Computed values

## Ca₂PbSnTe₄ (P4/mmm, No. 123)
DFT-r2SCAN results
net magnetization: 0.0 Bohr magnetons per atom

## CoB2O4 (Imm2)
DFT-r2SCAN results
net magnetization: 0.0 Bohr magnetons per atom

## Li₂CrF₄ (P4/mcc, No. 124)
r2SCAN+U results
net magnetization: 0.0 Bohr magnetons per atom

## Bi₂NBr₂F (P4̄m2, No. 115)
r2SCAN+rVV10 results
net magnetization: 0.0 Bohr magnetons per atom

## CsTiF₄ (P4/mmm, No. 123)
r2SCAN+U results
net magnetization: 0.0 Bohr magnetons per atom

## Zr₆Ti₇B₁₆ (P3̄m1, No. 164)
DFT-r2SCAN results
net magnetization: 0.0 Bohr magnetons per atom

## CeRu₂Ag (P4/mmm, No. 123)
DFT-PBE results
net magnetization: 0.0 Bohr magnetons per atom

## MnHPO₄ (Cm, No. 8)
r2SCAN+U results
net magnetization: 0.0 Bohr magnetons per atom

## MgMnCo₄ (F4̄3m, No. 216)
DFT-r2SCAN results
net magnetization: 1.8 Bohr magnetons per atom

## Sr₂CdZrO₅ (Ima2, No. 46)
DFT-r2SCAN results
net magnetization: 0.0 Bohr magnetons per atom

## HfZr₂Rh₃Bi₃ (Imm2, No. 44)
r2SCAN+D4 results
net magnetization: 0.0 Bohr magnetons per atom

## NaBaVO₄ (P3, No. 143)
r2SCAN+U results
net magnetization: 0.0 Bohr magnetons per atom